{"compound": "perovskite modification of SrZrO3", "system": "film with -3% equibiaxial strain in the (001) plane, P21/m symmetry, axes a_pc ≤ b_pc, monodomain, cell fully clamped, 0 K", "method": "DFT-LDA", "remark": "not checked against measurements", "avg. static dielectric constant κ": 34.1, "static out-of-plane permittivity": 48.9, "ε_s along a": 24.8, "total (electronic + ionic) dielectric constant along b": 28.5, "static permittivity ε_c": 49.0}
{"compound": "tetragonal (P42/nmc) HfO2 with Al on 3.12% of the cation sites and Ta on 3.12% of the cation sites", "system": "stress-free, one quasi-random Hf30AlTaO64 cell", "method": "DFT (r2SCAN)", "remark": "the same calculation in r2SCAN+rVV10 missed its lab check; the tetragonal cell is distorted, and is tetragonal only on average; the cell is held, and may deform if free; functionals disagree widely", "mean static relative permittivity at constant strain": 30.3, "lowest principal static κ at fixed strain": 17.3, "intermediate principal value of the clamped static dielectric tensor": 23.9, "greatest principal value of the static relative permittivity tensor at zero strain change": 49.6}
{"compound": "(Al + Ta)-doped rutile TiO2 (8-f.u. cell, Ti sites substituted with 1 Al and 1 Ta)", "system": "single-domain (101) thin film coherent with SnO2, at 0 K and constant strain, energetically preferred among sampled configurations, P1 structure, axes of the rutile parent cell", "method": "r2SCAN+rVV10 with PBEsol's Born charges and ε∞", "remark": "this method missed its lab check; a very soft mode makes the permittivity uncertain normal to the film; for one orientation of the dopants; the cell is polar, so this may be a frozen ferroelectric's response; undoped rutile TiO2 comes out much too soft", "avg. static dielectric constant κ": 132, "static out-of-plane permittivity": 97.3, "ε_s along a": 177, "total (electronic + ionic) dielectric constant along b": 131, "static permittivity ε_c": 89.0}
{"compound": "tetragonal (P42/nmc) ZrO2 with Sr on 3.12% of the cation sites and compensating vacancies on 1.56% of the O sites", "system": "clamped to the polar phase's (111) plane at -1% biaxial strain, in its own lowest orientation, one quasi-random Zr31SrO63 cell", "method": "DFT-LDA", "remark": "the same calculation in r2SCAN+rVV10 missed its lab check; functionals disagree widely", "mean static relative permittivity at constant strain": 42.9, "static permittivity normal to the film at fixed strain, with its fourfold axis at about 55° to the film's normal": 50.4, "lowest principal static κ at fixed strain": 22.7, "intermediate principal value of the clamped static dielectric tensor": 41.9, "greatest principal value of the static relative permittivity tensor at zero strain change": 64.1}
{"compound": "tetragonal (P42/nmc) phase of HfO2 doped with Sm on 12.5% of cation sites, with 3.12% of the O sites vacant for charge compensation", "system": "stress-free, Hf28Sm4O62 SQS supercell, one configuration", "method": "DFT (r2SCAN)", "remark": "the same calculation in r2SCAN+rVV10 missed its lab check; the tetragonal cell is distorted, and is tetragonal only on average; nearer to cubic than to tetragonal", "mean static relative permittivity at constant strain": 29.3, "lowest principal static κ at fixed strain": 25.6, "intermediate principal value of the clamped static dielectric tensor": 30.7, "greatest principal value of the static relative permittivity tensor at zero strain change": 31.6}
{"compound": "monoclinic P21/c Hf0.5Zr0.5O2 with 6.25% cation-site Sr doping and 3.12% of O sites vacant for charge compensation", "system": "in-plane lattice fixed to the polar phase's (111) plane at 0% biaxial strain, most stable orientation of this phase, one Hf15Zr15Sr2O62 special quasirandom structure", "method": "DFT (r2SCAN)", "remark": "not checked against measurements; the monoclinic phase is strongly distorted", "mean static relative permittivity at constant strain": 22.7, "clamped out-of-plane static permittivity, long axis ≈55° and twofold axis ≈55° from the film normal, normal within its acute angle": 20.9, "orientationally averaged ε_∞": 4.57, "lowest principal static κ at fixed strain": 17.3, "intermediate principal value of the clamped static dielectric tensor": 22.5, "greatest principal value of the static relative permittivity tensor at zero strain change": 28.5}
{"compound": "tetragonal polymorph of HfO2 (P42/nmc) with 9.38% of its cation sites taken by La and 9.38% by P", "system": "stress-free, Hf26La3P3O64 SQS supercell, one configuration", "method": "DFT (r2SCAN)", "remark": "the same calculation in r2SCAN+rVV10 missed its lab check; the tetragonal cell is distorted, and is tetragonal only on average", "mean static relative permittivity at constant strain": 30.0, "lowest principal static κ at fixed strain": 25.1, "intermediate principal value of the clamped static dielectric tensor": 30.7, "greatest principal value of the static relative permittivity tensor at zero strain change": 34.1}
{"compound": "tetragonal (P42/nmc) phase of ZrO2 doped with Be on 6.25% of cation sites, with 3.12% of the O sites vacant for charge compensation", "system": "stress-free, Zr30Be2O62 SQS supercell, one configuration", "method": "DFT (PBEsol)", "remark": "the same calculation in r2SCAN+rVV10 missed its lab check", "mean static relative permittivity at constant strain": 40.6, "lowest principal static κ at fixed strain": 21.7, "intermediate principal value of the clamped static dielectric tensor": 41.1, "greatest principal value of the static relative permittivity tensor at zero strain change": 59.1}
{"compound": "tetragonal (P42/nmc) Hf0.5Zr0.5O2 with La on 6.25% of the cation sites and Ta on 6.25% of the cation sites", "system": "clamped to the polar phase's (001) plane at 0% biaxial strain, in its own lowest orientation, one quasi-random Hf14Zr14La2Ta2O64 cell", "method": "DFT-LDA", "remark": "the same calculation in r2SCAN+rVV10 missed its lab check", "mean static relative permittivity at constant strain": 50.6, "strain-clamped static relative permittivity normal to the film, fourfold axis perpendicular to the film normal": 52.3, "lowest principal static κ at fixed strain": 21.5, "intermediate principal value of the clamped static dielectric tensor": 49.6, "greatest principal value of the static relative permittivity tensor at zero strain change": 80.8}
{"compound": "Ta/N co-doped SrTiO3 perovskite (1 Ta replacing Ti and 1 N replacing O per 8 f.u.)", "system": "minimum-energy configuration among those sampled, fully optimized, P1 symmetry, a ≤ b ≤ c in pseudocubic notation, monodomain, clamped-cell response at 0 K", "method": "r2SCAN+rVV10 with PBEsol's Born charges and ε∞", "remark": "this method missed its lab check; a very soft mode makes the permittivity uncertain along one axis; the cell is polar, so this may be a frozen ferroelectric's response; omits the quantum motion that keeps real SrTiO3 non-polar", "avg. static dielectric constant κ": 237, "ε_s along a": 329, "total (electronic + ionic) dielectric constant along b": 272, "static permittivity ε_c": 109}
{"compound": "monoclinic (P21/c) ZrO2 with Sr on 6.25% of the cation sites and compensating vacancies on 3.12% of the O sites, with the dopants filling adjacent cation planes in turn, normal to the polar phase's b axis", "system": "stress-free, Zr30Sr2O62 cell", "method": "DFT (r2SCAN)", "mean static relative permittivity at constant strain": 20.5, "lowest principal static κ at fixed strain": 17.2, "intermediate principal value of the clamped static dielectric tensor": 21.8, "greatest principal value of the static relative permittivity tensor at zero strain change": 22.4}
{"compound": "polar orthorhombic Hf0.5Zr0.5O2 (space group Pca2₁)", "system": "(011) film, +2% biaxial strain, one Hf16Zr16O64 SQS", "method": "DFT (r2SCAN)", "remark": "not checked against measurements", "mean static relative permittivity at constant strain": 26.2, "out-of-plane static dielectric constant at fixed strain": 27.0, "orientationally averaged ε_∞": 4.85, "low-frequency dielectric constant along [100], the long axis, at constant strain": 21.8, "ε_b at fixed strain (static)": 28.4, "static dielectric tensor component ε_33 at fixed strain, with 3 along the polar axis c": 28.5}
{"compound": "monoclinic P21/c Hf0.5Zr0.5O2 with 12.5% cation-site Gd doping and 3.12% of O sites vacant for charge compensation", "system": "stress-free, Hf14Zr14Gd4O62 SQS supercell, one configuration", "method": "DFT (PBEsol)", "mean static relative permittivity at constant strain": 19.3, "lowest principal static κ at fixed strain": 16.6, "intermediate principal value of the clamped static dielectric tensor": 19.8, "greatest principal value of the static relative permittivity tensor at zero strain change": 21.6}
{"compound": "polar o-Hf0.5Zr0.5O2 with 6.25% of the cations replaced by Ge", "system": "(111) film, -2% biaxial strain, one Hf15Zr15Ge2O64 SQS", "method": "DFT (PBEsol)", "remark": "not checked against measurements", "mean static relative permittivity at constant strain": 25.3, "out-of-plane static dielectric constant at fixed strain": 28.4, "orientationally averaged ε_∞": 5.29, "low-frequency dielectric constant along [100], the long axis, at constant strain": 20.1, "ε_b at fixed strain (static)": 26.7, "static dielectric tensor component ε_33 at fixed strain, with 3 along the polar axis c": 29.1}
{"compound": "tetragonal (P42/nmc) ZrO2 with Ge on 6.25% of the cation sites", "system": "clamped to the polar phase's (001) plane at -3% biaxial strain, in its own lowest orientation, one quasi-random Zr30Ge2O64 cell", "method": "DFT (r2SCAN)", "remark": "the same calculation in r2SCAN+rVV10 missed its lab check; the tetragonal cell is distorted, and is tetragonal only on average", "mean static relative permittivity at constant strain": 30.3, "static dielectric constant ε_33 along the film normal (fixed strain, 4-fold axis along the normal)": 18.9, "lowest principal static κ at fixed strain": 18.8, "intermediate principal value of the clamped static dielectric tensor": 34.0, "greatest principal value of the static relative permittivity tensor at zero strain change": 38.1}
{"compound": "polar orthorhombic HfO2 (space group 29) with cation-site Pb at 3.12% and compensating O vacancies on 1.56% of the O sublattice", "system": "stress-free, Hf31PbO63 SQS supercell, one configuration", "method": "DFT (r2SCAN)", "mean static relative permittivity at constant strain": 22.2, "low-frequency dielectric constant along [100], the long axis, at constant strain": 19.9, "ε_b at fixed strain (static)": 23.4, "static dielectric tensor component ε_33 at fixed strain, with 3 along the polar axis c": 23.1}
{"compound": "P21/c phase of HfO2", "system": "epitaxially strained to the (111) plane of the polar phase at 0% biaxial strain, in its own lowest-energy orientation", "method": "DFT (PBEsol)", "remark": "not checked against measurements", "mean static relative permittivity at constant strain": 24.4, "clamped out-of-plane static permittivity, long axis ≈55° and twofold axis ≈55° from the film normal, normal within its acute angle": 20.8, "orientationally averaged ε_∞": 4.93, "lowest principal static κ at fixed strain": 15.8, "intermediate principal value of the clamped static dielectric tensor": 22.8, "greatest principal value of the static relative permittivity tensor at zero strain change": 34.7}
{"compound": "monoclinic P21/c Hf0.5Zr0.5O2 with 3.12% cation-site Ba doping and 1.56% of O sites vacant for charge compensation", "system": "in-plane lattice fixed to the polar phase's (111) plane at +3% biaxial strain, most stable orientation of this phase, one Zr16Hf15BaO63 special quasirandom structure", "method": "DFT (r2SCAN)", "remark": "not checked against measurements", "mean static relative permittivity at constant strain": 20.6, "static ε_zz at fixed strain, z along the film normal, the long axis at about 55° and the twofold axis at about 55° to z, and z within the obtuse angle": 21.1, "orientationally averaged ε_∞": 4.80, "lowest principal static κ at fixed strain": 16.8, "intermediate principal value of the clamped static dielectric tensor": 21.6, "greatest principal value of the static relative permittivity tensor at zero strain change": 23.4}
{"compound": "cation–anion codoped Pca2₁ Hf0.5Zr0.5O2 (Gd on 3.12% of cation sites, F on 1.56% of anion sites)", "system": "stress-free, Zr16Hf15GdO63F SQS supercell, one configuration", "method": "r2SCAN+rVV10", "mean static relative permittivity at constant strain": 22.9, "low-frequency dielectric constant along [100], the long axis, at constant strain": 20.0, "ε_b at fixed strain (static)": 24.6, "static dielectric tensor component ε_33 at fixed strain, with 3 along the polar axis c": 24.1}
{"compound": "monoclinic P21/c ZrO2 with 3.12% cation-site Mg doping and 1.56% of O sites vacant for charge compensation", "system": "in-plane lattice fixed to the polar phase's (001) plane at -2% biaxial strain, most stable orientation of this phase, one Zr31MgO63 special quasirandom structure", "method": "DFT (PBEsol)", "remark": "not checked against measurements", "mean static relative permittivity at constant strain": 19.1, "clamped out-of-plane static dielectric constant with the long axis normal to the film and the 2-fold axis in-plane": 16.4, "orientationally averaged ε_∞": 5.25, "lowest principal static κ at fixed strain": 16.2, "intermediate principal value of the clamped static dielectric tensor": 20.2, "greatest principal value of the static relative permittivity tensor at zero strain change": 20.9}
{"compound": "polar orthorhombic (Pca21) HfO2 with Ba on 6.25% of the cation sites and compensating vacancies on 3.12% of the O sites", "system": "(001) film at 0% biaxial strain, one quasi-random Hf30Ba2O62 cell", "method": "DFT (r2SCAN)", "remark": "not checked against measurements", "mean static relative permittivity at constant strain": 22.5, "out-of-plane static dielectric constant at fixed strain": 24.1, "orientationally averaged ε_∞": 4.65, "low-frequency dielectric constant along [100], the long axis, at constant strain": 20.8, "ε_b at fixed strain (static)": 22.6, "static dielectric tensor component ε_33 at fixed strain, with 3 along the polar axis c": 24.1}
{"compound": "monoclinic (P21/c) Hf0.5Zr0.5O2 with Al on 12.5% of the cation sites, Ge on 6.25% of the cation sites and compensating vacancies on 3.12% of the O sites", "system": "stress-free, one quasi-random Hf13Zr13Al4Ge2O62 cell", "method": "hybrid DFT (HSE06)", "mean static relative permittivity at constant strain": 17.7, "lowest principal static κ at fixed strain": 16.1, "intermediate principal value of the clamped static dielectric tensor": 18.3, "greatest principal value of the static relative permittivity tensor at zero strain change": 18.9}
{"compound": "tetragonal polymorph of Hf0.5Zr0.5O2 (P42/nmc) with 12.5% of its cation sites taken by Lu and 12.5% by Ta", "system": "stress-free, Hf12Zr12Lu4Ta4O64 SQS supercell, one configuration", "method": "DFT (PBEsol)", "remark": "the same calculation in r2SCAN+rVV10 missed its lab check", "mean static relative permittivity at constant strain": 40.8, "lowest principal static κ at fixed strain": 23.5, "intermediate principal value of the clamped static dielectric tensor": 46.5, "greatest principal value of the static relative permittivity tensor at zero strain change": 52.3}
{"compound": "orthorhombic (oIII, Pca2_1) ZrO2 with 3.12% of its oxygen sites left vacant without charge compensation", "system": "(111)-oriented film, 0% biaxial strain, Zr32O62 supercell", "method": "DFT (PBEsol)", "remark": "not checked against measurements", "mean static relative permittivity at constant strain": 26.2, "out-of-plane static dielectric constant at fixed strain": 26.5, "orientationally averaged ε_∞": 6.09, "low-frequency dielectric constant along [100], the long axis, at constant strain": 23.1, "ε_b at fixed strain (static)": 28.4, "static dielectric tensor component ε_33 at fixed strain, with 3 along the polar axis c": 27.0}